{"compound": "AlIn5As6", "space_group": "P3m1", "method": "PET-OMAD-S (machine-learned potential)", "volume [Å³/atom]": 27.3}
{"compound": "In6P5Sb", "space_group": "P3m1", "method": "DFT (PBEsol)", "volume [Å³/atom]": 26.8}